Relaxed structures from a DFT study of Zr at the coincidence interface of Rh(111) with β-Si3N4(0001)

They can include metastable forms and reference structures, such as a clean host or a free molecule. Learned potentials proposed many of the starting structures, and made any amorphous part.

A periodic cell (N96Rh124Si72Zr), relaxed in r2SCAN with the first 67 atoms held:
293
Lattice="13.4368 0 0 -6.7184 11.6366 0 0 0 22.7301" pbc="T T T"
Rh 10.272 2.327 1.402
Rh 6.217 4.758 1.366
Rh -0.51 6.887 1.366
Rh 3.595 9.337 1.402
Rh -5.709 11.634 1.366
Rh -0.433 11.614 1.402
Rh -0.466 2.345 1.535
Rh 4.921 2.306 1.535
Rh 8.904 4.659 1.485
Rh 2.261 6.991 1.535
Rh -1.768 9.264 1.485
Rh 6.298 9.356 1.485
Rh 11.728 0.051 1.618
Rh 7.529 2.377 1.618
Rh 0.896 9.215 1.618
Rh 3.647 0.031 1.661
Rh 8.957 0.002 1.681
Rh 2.267 2.318 1.717
Rh -1.8 4.586 1.661
Rh 0.871 4.637 1.717
Rh 3.578 4.687 1.717
Rh -3.114 6.835 1.651
Rh 4.869 7.025 1.661
Rh 7.474 7.039 1.651
Rh -4.362 9.404 1.651
N 11.208 1.064 20.898
N 2.041 1.397 20.892
N 6.912 1.42 20.898
N 4.489 4.951 20.892
N 0.186 5.294 20.892
N 8.804 5.269 20.897
N -2.246 8.872 20.897
N 6.876 9.138 20.897
N 2.033 9.158 20.898
Si 5.164 1.6 20.961
Si -1.199 2.488 20.961
Si 9.484 3.67 20.998
Si -1.53 5.523 21.014
Si 5.545 6.323 21.014
Si 2.751 7.554 20.961
Si 5.152 9.348 20.998
Si -1.201 10.26 20.998
Si -4.018 11.432 21.014
N -2.229 3.908 21.07
N 4.496 7.736 21.07
N -2.269 11.634 21.07
N 2.239 3.881 22.198
N 8.957 0.002 22.286
Si 10.708 0.246 22.33
Si 7.87 1.396 22.33
Si 1.521 2.25 22.301
N -0.155 2.424 22.279
N 4.697 2.535 22.279
Si 4.01 4.075 22.301
Si 1.185 5.318 22.301
N 2.175 6.682 22.279
N -4.48 7.76 22.282
Si 1.574 10 22.33
N 9.006 2.753 22.417
Si 8.342 6.039 22.371
N 6.59 6.101 22.415
N -1.86 6.539 22.415
Si -2.683 8.087 22.371
Si 7.775 9.152 22.371
N 4.597 10.22 22.417
N -0.169 10.305 22.417
N -4.733 10.638 22.415
Rh 6.283 1.534 3.691
Rh 11.619 1.553 3.688
Rh 8.924 6.186 3.745
Rh -3.102 8.518 3.744
Rh 2.25 8.557 3.69
Rh 7.608 8.574 3.745
Rh 0.881 1.533 3.76
Rh 3.629 1.558 3.819
Rh 8.954 1.565 3.795
Rh -0.468 3.837 3.824
Rh 4.949 3.879 3.763
Rh 7.605 3.889 3.802
Rh 10.295 3.857 3.799
Rh -1.776 6.188 3.795
Rh 0.883 6.227 3.758
Rh 3.554 6.245 3.822
Rh 6.245 6.202 3.796
Rh -0.451 8.523 3.803
Rh 4.908 8.553 3.792
Rh -4.473 10.886 3.796
Rh -1.771 10.869 3.799
Rh 0.884 10.855 3.795
Rh 3.593 10.859 3.8
Rh 6.281 10.865 3.805
Rh 2.239 3.878 3.882
Rh 2.224 0.785 5.94
Rh -0.436 5.44 5.941
Rh 4.926 5.415 5.942
Rh 8.955 7.759 5.874
Rh 4.948 0.792 5.981
Rh 7.62 0.79 5.952
Rh 10.307 0.766 5.953
Rh 12.976 0.784 5.98
Rh 0.88 3.109 6.028
Rh 3.585 3.089 6.028
Rh 6.271 3.092 5.983
Rh 8.964 3.116 5.987
Rh 11.645 3.079 5.986
Rh 2.249 5.442 6.025
Rh 7.605 5.428 5.958
Rh 10.29 5.434 5.957
Rh -1.787 7.753 5.958
Rh 0.903 7.764 5.981
Rh 3.562 7.771 5.983
Rh 6.275 7.767 5.955
Rh -5.822 10.094 5.961
Rh -3.134 10.078 5.957
Rh -0.463 10.085 5.987
Rh 2.222 10.084 5.953
Rh 4.932 10.075 5.987
Rh 0.875 0.006 8.128
Rh 3.549 0.035 8.094
Rh 6.271 0.041 8.144
Rh 8.957 0 8.125
Rh 10.334 2.309 8.148
Rh 6.275 4.633 8.131
Rh -1.746 4.666 8.098
Rh 4.912 6.939 8.095
Rh -3.178 7.001 8.122
Rh -0.437 6.997 8.128
Rh 7.648 7.008 8.119
Rh -4.477 9.266 8.123
Rh 3.547 9.289 8.146
Rh 2.225 2.344 8.196
Rh 7.649 2.37 8.184
Rh 3.575 4.635 8.193
Rh 0.918 4.659 8.195
Rh 8.991 4.675 8.17
Rh -1.828 9.329 8.169
Rh 0.836 9.317 8.186
Rh 6.268 9.27 8.17
Rh 4.945 11.585 8.184
Rh -0.427 2.321 8.255
Rh 4.921 2.347 8.255
Rh 2.222 6.968 8.253
Rh 6.34 6.202 10.177
Rh -1.826 6.271 10.178
Rh -4.518 10.804 10.177
Rh 9.003 1.546 10.311
Rh 10.434 3.848 10.286
Rh 4.832 8.434 10.287
Rh 3.554 10.822 10.314
Rh 0.876 10.904 10.311
Rh -1.831 10.989 10.285
Rh 11.638 1.409 10.362
Rh 6.398 1.621 10.364
Rh 3.574 1.704 10.438
Rh -0.308 3.805 10.442
Rh 3.448 6.119 10.445
Rh -0.526 8.601 10.445
Rh 2.115 8.607 10.363
Rh 6.246 10.761 10.441
Rh 0.908 1.445 10.467
Rh 5.009 3.941 10.466
Rh 7.711 3.91 10.45
Rh 0.798 6.244 10.459
Rh 8.987 6.214 10.454
Rh 7.6 8.501 10.464
Rh -3.158 8.559 10.462
Zr 2.239 3.876 11.045
N 2.055 1.405 12.284
Si 9.326 3.701 12.331
N 4.468 4.957 12.281
N 0.189 5.271 12.28
N 8.65 5.284 12.29
Si -1.547 5.553 12.297
Si 5.582 6.319 12.296
N -2.188 8.73 12.294
N 6.97 9.253 12.294
Si 5.262 9.467 12.331
Si -1.152 10.104 12.331
Si -4.038 11.398 12.299
N 11.234 1.204 12.394
N 6.776 1.368 12.395
Si 5.092 1.562 12.357
Si -1.193 2.566 12.358
N 11.102 3.95 12.376
Si 2.82 7.51 12.358
N 4.588 7.804 12.375
N 2.146 9.065 12.394
N -2.255 11.518 12.376
N 2.238 3.878 13.473
N 8.958 0 13.621
Si 10.698 0.237 13.676
Si 7.883 1.389 13.676
Si 1.529 2.244 13.707
Si 4.008 4.081 13.706
Si 1.178 5.31 13.705
Si 8.227 6.167 13.707
N 8.958 7.756 13.673
Si -2.739 7.919 13.709
Si 7.947 9.183 13.71
Si 1.574 10.012 13.676
N -0.184 2.51 13.778
N 4.635 2.465 13.777
N 8.884 2.833 13.753
N -2.009 6.348 13.772
N 6.501 6.322 13.771
N 2.264 6.662 13.776
N -0.178 10.156 13.753
N 4.731 10.284 13.753
N -4.494 10.6 13.773
N 11.197 1.039 15.17
N 2.011 1.422 15.164
N 6.938 1.421 15.17
Si 5.199 1.603 15.191
Si -1.213 2.453 15.191
Si 9.429 3.689 15.177
N 11.187 3.871 15.159
N 4.48 4.91 15.163
N 0.225 5.305 15.163
N 8.722 5.299 15.161
Si -1.536 5.476 15.192
Si 5.51 6.35 15.191
Si 2.729 7.581 15.19
N 4.476 7.77 15.158
N -2.234 8.784 15.162
N 2.018 9.178 15.17
N 6.946 9.189 15.163
Si 5.198 9.384 15.177
Si -1.192 10.201 15.177
Si -3.975 11.447 15.192
N -2.228 11.632 15.158
N 8.957 0.001 16.595
Si 10.703 0.191 16.601
Si 7.92 1.417 16.601
Si 1.523 2.27 16.606
N -0.225 2.444 16.623
N 4.714 2.464 16.622
N 8.94 2.852 16.626
N 2.239 3.88 16.553
Si 3.991 4.064 16.606
Si 1.203 5.304 16.606
Si 8.248 6.149 16.607
N -2.004 6.342 16.631
N 6.493 6.322 16.63
N 2.227 6.731 16.622
N -4.48 7.758 16.606
Si -2.732 7.949 16.608
Si 7.919 9.176 16.608
Si 1.531 10.03 16.601
N -0.222 10.196 16.625
N 4.717 10.226 16.625
N -4.491 10.61 16.632
N 11.211 1.027 18.046
N 2 1.411 18.043
N 6.942 1.44 18.047
N 4.496 4.908 18.042
N 0.219 5.321 18.043
N 8.722 5.291 18.049
N -2.225 8.789 18.049
N 2 9.173 18.046
N 6.937 9.196 18.049
N 4.476 -0.001 18.086
Si 5.19 1.607 18.066
Si -1.205 2.461 18.066
Si 9.449 3.689 18.075
N -2.241 3.882 18.086
Si -1.535 5.494 18.086
Si 5.523 6.341 18.086
Si 2.732 7.572 18.066
N 4.481 7.758 18.086
Si 5.186 9.368 18.075
Si -1.201 10.219 18.074
Si -3.99 11.442 18.087
N 8.957 0.001 19.508
Si 10.706 0.184 19.483
Si 7.925 1.424 19.483
Si 1.523 2.269 19.48
N -0.226 2.453 19.494
N 4.707 2.459 19.494
N 8.962 2.844 19.523
N 2.239 3.881 19.482
Si 3.992 4.066 19.48
Si 1.201 5.306 19.48
Si 8.258 6.146 19.494
N 6.508 6.318 19.531
N -2.007 6.359 19.531
N 2.235 6.728 19.494
N -4.48 7.759 19.511
Si -2.733 7.961 19.494
Si 7.909 9.171 19.494
Si 1.523 10.033 19.483
N -0.225 10.22 19.523
N 4.698 10.213 19.523
N -4.503 10.601 19.531

A periodic cell (N96Rh124Si72Zr), relaxed in r2SCAN with the first 67 atoms held:
293
Lattice="13.4368 0 0 -6.7184 11.6366 0 0 0 22.7301" pbc="T T T"
Rh 10.272 2.327 1.402
Rh 6.217 4.758 1.366
Rh -0.51 6.887 1.366
Rh 3.595 9.337 1.402
Rh -5.709 11.634 1.366
Rh -0.433 11.614 1.402
Rh -0.466 2.345 1.535
Rh 4.921 2.306 1.535
Rh 8.904 4.659 1.485
Rh 2.261 6.991 1.535
Rh -1.768 9.264 1.485
Rh 6.298 9.356 1.485
Rh 11.728 0.051 1.618
Rh 7.529 2.377 1.618
Rh 0.896 9.215 1.618
Rh 3.647 0.031 1.661
Rh 8.957 0.002 1.681
Rh 2.267 2.318 1.717
Rh -1.8 4.586 1.661
Rh 0.871 4.637 1.717
Rh 3.578 4.687 1.717
Rh -3.114 6.835 1.651
Rh 4.869 7.025 1.661
Rh 7.474 7.039 1.651
Rh -4.362 9.404 1.651
N 11.208 1.064 20.898
N 2.041 1.397 20.892
N 6.912 1.42 20.898
N 4.489 4.951 20.892
N 0.186 5.294 20.892
N 8.804 5.269 20.897
N -2.246 8.872 20.897
N 6.876 9.138 20.897
N 2.033 9.158 20.898
Si 5.164 1.6 20.961
Si -1.199 2.488 20.961
Si 9.484 3.67 20.998
Si -1.53 5.523 21.014
Si 5.545 6.323 21.014
Si 2.751 7.554 20.961
Si 5.152 9.348 20.998
Si -1.201 10.26 20.998
Si -4.018 11.432 21.014
N -2.229 3.908 21.07
N 4.496 7.736 21.07
N -2.269 11.634 21.07
N 2.239 3.881 22.198
N 8.957 0.002 22.286
Si 10.708 0.246 22.33
Si 7.87 1.396 22.33
Si 1.521 2.25 22.301
N -0.155 2.424 22.279
N 4.697 2.535 22.279
Si 4.01 4.075 22.301
Si 1.185 5.318 22.301
N 2.175 6.682 22.279
N -4.48 7.76 22.282
Si 1.574 10 22.33
N 9.006 2.753 22.417
Si 8.342 6.039 22.371
N 6.59 6.101 22.415
N -1.86 6.539 22.415
Si -2.683 8.087 22.371
Si 7.775 9.152 22.371
N 4.597 10.22 22.417
N -0.169 10.305 22.417
N -4.733 10.638 22.415
Rh 6.281 1.528 3.691
Rh 11.612 1.545 3.689
Rh 8.92 6.178 3.743
Rh -3.111 8.516 3.742
Rh 2.243 8.553 3.69
Rh 7.601 8.568 3.747
Rh 0.876 1.522 3.758
Rh 3.625 1.549 3.822
Rh 8.947 1.558 3.797
Rh -0.479 3.835 3.818
Rh 4.944 3.875 3.762
Rh 7.597 3.885 3.804
Rh 10.291 3.853 3.799
Rh -1.784 6.186 3.787
Rh 0.877 6.221 3.766
Rh 3.555 6.241 3.818
Rh 6.248 6.198 3.789
Rh -0.453 8.517 3.803
Rh 4.9 8.546 3.795
Rh 0.878 10.848 3.796
Rh -4.481 10.873 3.785
Rh -1.776 10.864 3.802
Rh 3.584 10.853 3.801
Rh 6.275 10.856 3.8
Rh 2.237 3.876 3.868
Rh 2.215 0.78 5.942
Rh -1.815 7.753 5.933
Rh 8.939 7.756 5.866
Rh 4.943 0.781 5.986
Rh 7.611 0.78 5.957
Rh 10.297 0.755 5.956
Rh 12.961 0.77 5.981
Rh 0.866 3.078 5.966
Rh 3.581 3.08 6.006
Rh 6.266 3.082 5.977
Rh 8.954 3.107 5.984
Rh 11.631 3.069 5.981
Rh -0.439 5.427 5.952
Rh 2.239 5.439 6.009
Rh 4.912 5.406 5.952
Rh 7.595 5.423 5.96
Rh 10.286 5.426 5.958
Rh 0.885 7.76 5.985
Rh 3.56 7.774 5.965
Rh 6.263 7.761 5.953
Rh -3.146 10.075 5.957
Rh -0.469 10.075 5.997
Rh 2.21 10.073 5.958
Rh 4.924 10.072 5.987
Rh 7.605 10.09 5.963
Rh 0.865 0 8.129
Rh 3.538 0.017 8.089
Rh 2.212 2.315 8.141
Rh 10.315 2.289 8.149
Rh 6.261 4.622 8.129
Rh -1.767 4.658 8.098
Rh 4.914 6.939 8.095
Rh -3.191 7.007 8.099
Rh -0.463 6.983 8.128
Rh 7.642 7.001 8.116
Rh -4.493 9.258 8.131
Rh 2.227 11.613 8.141
Rh 6.259 0.027 8.155
Rh -0.449 2.296 8.229
Rh 7.634 2.354 8.176
Rh 3.572 4.646 8.169
Rh 0.89 4.668 8.174
Rh 8.981 4.663 8.174
Rh 2.243 6.977 8.216
Rh -1.843 9.324 8.173
Rh 0.822 9.292 8.221
Rh 3.54 9.276 8.158
Rh 6.253 9.259 8.178
Rh 4.935 11.567 8.186
Rh 4.908 2.337 8.265
Rh -1.908 6.225 10.188
Rh 6.348 6.187 10.178
Rh -4.523 10.803 10.182
Rh 8.983 1.532 10.312
Rh 2.248 3.818 10.27
Rh 10.436 3.81 10.291
Rh 4.803 8.386 10.299
Rh 3.562 10.809 10.339
Rh 0.835 10.88 10.337
Rh -1.871 11.035 10.294
Rh 11.607 1.371 10.361
Rh 6.387 1.615 10.362
Rh -0.364 3.736 10.383
Rh 7.671 3.887 10.416
Rh 2.093 8.605 10.399
Rh 6.258 10.772 10.442
Rh 0.929 1.462 10.525
Rh 3.554 1.676 10.504
Rh 4.963 3.949 10.502
Rh 8.936 6.205 10.473
Rh -3.184 8.549 10.454
Rh 7.583 8.496 10.464
Rh -0.575 8.577 10.478
Rh 3.41 6.087 10.563
Zr 0.752 6.204 10.553
N 2.086 1.373 12.285
Si 9.321 3.71 12.332
N 4.492 5.013 12.278
N 8.678 5.3 12.313
Si -1.564 5.54 12.331
Si 5.636 6.34 12.317
N -2.115 8.713 12.261
N 6.995 9.284 12.285
Si 5.286 9.496 12.327
Si -1.104 10.121 12.332
Si -4.013 11.377 12.314
N 11.261 1.198 12.391
N 6.781 1.368 12.391
Si 5.09 1.565 12.369
Si -1.167 2.565 12.36
N 11.1 3.931 12.372
N 0.154 5.318 12.394
Si 2.902 7.527 12.422
N 4.65 7.83 12.395
N 2.209 9.081 12.415
N -2.23 11.503 12.387
N 8.973 0.011 13.625
N 2.251 3.889 13.614
Si 10.714 0.246 13.68
Si 7.889 1.395 13.677
Si 1.572 2.287 13.685
Si 3.976 4.101 13.682
Si 1.208 5.281 13.744
Si 8.264 6.184 13.725
N -4.452 7.777 13.661
Si -2.709 7.93 13.7
Si 7.963 9.191 13.713
Si 1.602 10.02 13.694
N -0.16 2.51 13.771
N 4.644 2.484 13.768
N 8.887 2.84 13.753
N -2.037 6.345 13.793
N 6.54 6.345 13.791
N 2.285 6.669 13.803
N -0.149 10.159 13.763
N 4.75 10.297 13.756
N -4.465 10.59 13.786
N 4.505 0.007 15.156
N 11.21 1.05 15.17
N 2.023 1.425 15.157
N 6.945 1.428 15.168
Si 5.205 1.622 15.185
Si -1.187 2.461 15.185
Si 9.446 3.694 15.179
N -2.234 3.875 15.156
N 4.502 4.917 15.155
N 0.232 5.323 15.197
N 8.742 5.306 15.174
Si -1.521 5.484 15.205
Si 5.525 6.35 15.198
Si 2.743 7.583 15.214
N 4.492 7.777 15.166
N -2.212 8.792 15.156
N 2.04 9.186 15.186
N 6.959 9.197 15.16
Si 5.211 9.39 15.179
Si -1.176 10.214 15.181
Si -3.965 11.461 15.197
N 8.967 0.009 16.597
Si 10.714 0.2 16.6
Si 7.927 1.425 16.6
Si 1.54 2.276 16.6
N -0.211 2.449 16.624
N 4.722 2.473 16.621
N 8.949 2.858 16.626
N 2.25 3.887 16.593
Si 3.999 4.077 16.598
Si 1.21 5.307 16.626
Si 8.259 6.155 16.614
N -2.001 6.349 16.641
N 6.506 6.33 16.64
N 2.239 6.735 16.642
N -4.469 7.765 16.604
Si -2.721 7.955 16.604
Si 7.93 9.184 16.607
Si 1.543 10.039 16.611
N -0.211 10.204 16.632
N 4.728 10.235 16.626
N -4.478 10.615 16.634
N 11.217 1.032 18.047
N 2.007 1.413 18.044
N 6.947 1.445 18.045
N 4.506 4.913 18.044
N -2.218 8.794 18.049
N 6.945 9.202 18.048
N 4.483 0.004 18.088
Si 5.194 1.613 18.062
Si -1.195 2.466 18.063
Si 9.456 3.692 18.076
N -2.234 3.886 18.088
N 0.222 5.327 18.058
N 8.729 5.294 18.055
Si -1.53 5.499 18.092
Si 5.53 6.345 18.089
Si 2.741 7.577 18.076
N 4.49 7.764 18.093
N 2.009 9.179 18.055
Si 5.194 9.374 18.074
Si -1.195 10.225 18.076
Si -3.985 11.447 18.088
N 8.96 0.005 19.511
Si 10.709 0.187 19.48
Si 7.927 1.427 19.482
Si 1.526 2.271 19.478
N -0.223 2.455 19.496
N 4.711 2.462 19.494
N 8.964 2.846 19.524
N 2.243 3.882 19.494
Si 3.996 4.068 19.476
Si 1.206 5.307 19.486
Si 8.261 6.149 19.496
N 6.512 6.322 19.537
N -2.008 6.361 19.536
N 2.24 6.729 19.5
N -4.477 7.762 19.514
Si -2.731 7.963 19.491
Si 7.912 9.174 19.494
Si 1.525 10.037 19.485
N -0.223 10.223 19.527
N 4.703 10.216 19.524
N -4.5 10.602 19.533

A periodic cell (N96Rh124Si72Zr), relaxed in r2SCAN with the first 67 atoms held:
293
Lattice="13.4368 0 0 -6.7184 11.6366 0 0 0 22.7301" pbc="T T T"
Rh 10.272 2.327 1.402
Rh 6.217 4.758 1.366
Rh -0.51 6.887 1.366
Rh 3.595 9.337 1.402
Rh -5.709 11.634 1.366
Rh -0.433 11.614 1.402
Rh -0.466 2.345 1.535
Rh 4.921 2.306 1.535
Rh 8.904 4.659 1.485
Rh 2.261 6.991 1.535
Rh -1.768 9.264 1.485
Rh 6.298 9.356 1.485
Rh 11.728 0.051 1.618
Rh 7.529 2.377 1.618
Rh 0.896 9.215 1.618
Rh 3.647 0.031 1.661
Rh 8.957 0.002 1.681
Rh 2.267 2.318 1.717
Rh -1.8 4.586 1.661
Rh 0.871 4.637 1.717
Rh 3.578 4.687 1.717
Rh -3.114 6.835 1.651
Rh 4.869 7.025 1.661
Rh 7.474 7.039 1.651
Rh -4.362 9.404 1.651
N 11.208 1.064 20.898
N 2.041 1.397 20.892
N 6.912 1.42 20.898
N 4.489 4.951 20.892
N 0.186 5.294 20.892
N 8.804 5.269 20.897
N -2.246 8.872 20.897
N 6.876 9.138 20.897
N 2.033 9.158 20.898
Si 5.164 1.6 20.961
Si -1.199 2.488 20.961
Si 9.484 3.67 20.998
Si -1.53 5.523 21.014
Si 5.545 6.323 21.014
Si 2.751 7.554 20.961
Si 5.152 9.348 20.998
Si -1.201 10.26 20.998
Si -4.018 11.432 21.014
N -2.229 3.908 21.07
N 4.496 7.736 21.07
N -2.269 11.634 21.07
N 2.239 3.881 22.198
N 8.957 0.002 22.286
Si 10.708 0.246 22.33
Si 7.87 1.396 22.33
Si 1.521 2.25 22.301
N -0.155 2.424 22.279
N 4.697 2.535 22.279
Si 4.01 4.075 22.301
Si 1.185 5.318 22.301
N 2.175 6.682 22.279
N -4.48 7.76 22.282
Si 1.574 10 22.33
N 9.006 2.753 22.417
Si 8.342 6.039 22.371
N 6.59 6.101 22.415
N -1.86 6.539 22.415
Si -2.683 8.087 22.371
Si 7.775 9.152 22.371
N 4.597 10.22 22.417
N -0.169 10.305 22.417
N -4.733 10.638 22.415
Rh 6.301 1.526 3.693
Rh 11.635 1.545 3.686
Rh -3.085 8.509 3.748
Rh 2.267 8.551 3.683
Rh 0.899 1.528 3.762
Rh 3.647 1.547 3.817
Rh 8.97 1.559 3.797
Rh -0.457 3.833 3.82
Rh 4.968 3.874 3.76
Rh 7.623 3.881 3.81
Rh 10.31 3.852 3.799
Rh -1.767 6.187 3.79
Rh 0.9 6.22 3.76
Rh 3.576 6.239 3.824
Rh 6.27 6.195 3.795
Rh 8.94 6.178 3.753
Rh -0.436 8.513 3.812
Rh 4.932 8.54 3.794
Rh 7.629 8.563 3.751
Rh 0.901 10.85 3.793
Rh 3.61 10.849 3.794
Rh -4.451 10.869 3.796
Rh -1.752 10.86 3.799
Rh 6.309 10.863 3.794
Rh 2.257 3.87 3.87
Rh 2.254 0.774 5.948
Rh 10.341 0.756 5.945
Rh -0.406 5.414 5.938
Rh -4.452 7.747 5.889
Rh -3.111 10.069 5.949
Rh 2.268 10.075 5.928
Rh -0.429 0.765 5.977
Rh 4.98 0.766 5.979
Rh 7.648 0.776 5.957
Rh 0.903 3.088 6
Rh 3.617 3.071 6.005
Rh 6.301 3.073 5.989
Rh 8.992 3.102 5.995
Rh 11.666 3.06 5.974
Rh -3.114 5.424 5.967
Rh 2.274 5.439 6.007
Rh 4.949 5.395 5.95
Rh 7.63 5.415 5.968
Rh -1.755 7.744 5.983
Rh 0.926 7.752 5.972
Rh 3.596 7.763 5.983
Rh 6.304 7.752 5.964
Rh -5.784 10.08 5.973
Rh -0.432 10.069 5.991
Rh 4.978 10.07 5.966
Rh 2.257 2.302 8.142
Rh 10.374 2.292 8.146
Rh -1.711 4.646 8.089
Rh 6.303 4.61 8.141
Rh 4.958 6.92 8.093
Rh -3.139 6.992 8.139
Rh 7.68 6.985 8.148
Rh -4.429 9.244 8.148
Rh 0.893 9.303 8.146
Rh 3.608 9.287 8.121
Rh -5.807 11.628 8.136
Rh -3.113 11.635 8.108
Rh 2.284 11.621 8.124
Rh 6.323 0.007 8.157
Rh 4.976 2.322 8.239
Rh 7.696 2.353 8.204
Rh 0.937 4.641 8.157
Rh 3.626 4.623 8.156
Rh 9.025 4.659 8.178
Rh 2.271 6.944 8.236
Rh -0.391 6.991 8.153
Rh -1.75 9.31 8.229
Rh 6.311 9.257 8.172
Rh 4.989 11.577 8.176
Rh -0.399 2.317 8.258
Rh -1.816 6.227 10.173
Rh 6.339 6.171 10.206
Rh -4.48 10.787 10.188
Rh 9.079 1.548 10.343
Rh 2.302 3.805 10.289
Rh 10.493 3.819 10.297
Rh 4.87 8.385 10.282
Rh 2.253 8.605 10.254
Rh 3.638 10.793 10.319
Rh 0.937 10.883 10.298
Rh -1.767 10.977 10.321
Rh 11.699 1.399 10.36
Rh 3.596 1.639 10.379
Rh 6.465 1.566 10.36
Rh -3.075 8.547 10.425
Rh 0.971 1.474 10.479
Rh -0.273 3.809 10.517
Rh 7.712 3.887 10.453
Rh 3.527 6.047 10.506
Rh 0.887 6.159 10.539
Rh 9.005 6.209 10.457
Rh 7.585 8.48 10.497
Rh 6.327 10.77 10.454
Rh 5.017 3.88 10.61
Zr -0.361 8.413 10.791
N 1.918 1.391 12.313
Si 5.046 1.739 12.332
Si 9.275 3.705 12.327
N 4.457 5.015 12.296
N 0.113 5.255 12.296
N 8.619 5.301 12.285
Si -1.611 5.565 12.323
Si 5.519 6.407 12.317
Si 2.644 7.464 12.302
N 1.635 8.903 12.322
N 6.897 9.302 12.285
Si 5.174 9.516 12.306
Si -4.127 11.451 12.317
N 4.356 0.053 12.391
N 11.176 1.23 12.376
N 6.713 1.416 12.4
Si -1.244 2.598 12.375
N 11.039 3.963 12.39
N 4.447 7.868 12.374
N -2.062 8.802 12.356
Si -1.29 10.345 12.495
N 2.191 3.891 13.62
N -4.494 7.801 13.635
N 2.186 11.623 13.568
Si 10.645 0.258 13.665
Si 7.83 1.395 13.671
Si 1.482 2.302 13.699
Si 3.908 4.134 13.707
Si 1.145 5.267 13.7
Si 8.199 6.206 13.694
Si -2.745 7.978 13.724
Si 7.902 9.21 13.698
Si 1.471 10.01 13.658
N 4.66 10.303 13.75
N -0.242 2.544 13.785
N 4.592 2.537 13.794
N 8.842 2.836 13.754
N -2.059 6.383 13.787
N 6.473 6.407 13.77
N 2.221 6.643 13.772
N -0.244 10.311 13.838
N -4.517 10.606 13.779
N 8.68 5.323 15.147
N 1.958 9.177 15.137
N 4.435 0.036 15.184
N 11.148 1.06 15.162
N 1.955 1.438 15.158
N 6.897 1.443 15.17
Si 5.154 1.646 15.186
Si -1.255 2.478 15.195
Si 9.387 3.708 15.171
N 11.14 3.897 15.163
N 4.448 4.949 15.169
N 0.179 5.322 15.169
Si -1.571 5.5 15.202
Si 5.477 6.375 15.196
Si 2.69 7.576 15.171
N 4.435 7.792 15.154
N -2.257 8.817 15.193
N 6.908 9.215 15.155
Si 5.155 9.4 15.17
Si -1.246 10.256 15.25
Si -4.03 11.48 15.198
N 8.926 0.012 16.576
Si 10.672 0.206 16.596
Si 7.887 1.433 16.595
Si 1.495 2.287 16.603
N -0.257 2.458 16.622
N 4.689 2.49 16.632
N 8.908 2.868 16.622
N 2.211 3.896 16.59
Si 3.961 4.092 16.607
Si 1.169 5.314 16.601
Si 8.219 6.166 16.602
N 6.468 6.345 16.631
N -2.037 6.359 16.646
N 2.198 6.743 16.616
N 8.928 7.775 16.599
Si -2.761 7.964 16.624
Si 7.888 9.194 16.601
Si 1.505 10.039 16.59
N 4.687 10.24 16.624
N -4.522 10.624 16.634
N -0.246 10.218 16.66
N 11.188 1.036 18.044
N 1.98 1.419 18.04
N 6.923 1.448 18.048
N 4.48 4.923 18.05
N 0.198 5.333 18.049
N 8.703 5.301 18.042
N 1.987 9.182 18.035
N 6.917 9.206 18.049
N 4.457 0.009 18.096
Si 5.17 1.62 18.065
Si -1.225 2.47 18.068
Si 9.429 3.699 18.07
N 11.176 3.891 18.09
Si -1.554 5.502 18.091
Si 5.506 6.351 18.089
Si 2.715 7.577 18.057
N 4.463 7.768 18.084
N -2.245 8.8 18.064
Si 5.167 9.377 18.072
Si -1.221 10.23 18.101
Si -4.012 11.453 18.086
N 8.949 0.005 19.504
Si 10.697 0.188 19.482
Si 7.916 1.43 19.478
Si 1.514 2.273 19.48
N -0.236 2.456 19.492
N 4.699 2.465 19.5
N 8.951 2.85 19.522
N 2.23 3.885 19.492
Si 3.983 4.071 19.481
Si 1.193 5.311 19.476
Si 8.249 6.149 19.493
N 6.5 6.324 19.531
N -2.02 6.362 19.54
N 2.226 6.735 19.491
N 8.946 7.763 19.513
Si -2.745 7.962 19.501
Si 7.899 9.176 19.489
Si 1.519 10.035 19.48
N -0.229 10.223 19.532
N 4.689 10.217 19.526
N -4.513 10.605 19.532
